Calculated properties

- gaseous VF4, name: vanadium tetrafluoride: r2SCAN-D4//ωB97X-D3(BJ) (remark: not checked against measurements; a structure keeps a stray imaginary mode) vertical ionization energy 10.22 eV, adiabatic ionization energy 9.92 eV, vertical electron affinity 1.66 eV, adiabatic electron affinity 2.52 eV
- gaseous Fe(OH), name: hydroxoiron: B2GP-PLYP-D3(BJ)//ωB97X-D3(BJ) (remark: not checked against measurements; a ground state's spin is unsure) vertical ionization energy 7.70 eV, adiabatic ionization energy 7.60 eV, vertical electron affinity 1.01 eV, adiabatic electron affinity 1.09 eV
- gaseous TiCl2(NEt2), name: dichloro(diethylamido)titanium: r2SCAN-D4//ωB97X-D3(BJ) (remark: not checked against measurements) vertical ionization energy 7.33 eV, adiabatic ionization energy (the cation is rearranged) 7.00 eV, vertical electron affinity 0.63 eV, adiabatic electron affinity 1.09 eV, anion vertical detachment energy 1.54 eV
- gaseous SiMe(OH)3, name: trihydroxy(methyl)silane: CCSD(T)//ωB97X-D3(BJ) (remark: not checked against measurements) vertical ionization energy 11.45 eV, adiabatic ionization energy 10.00 eV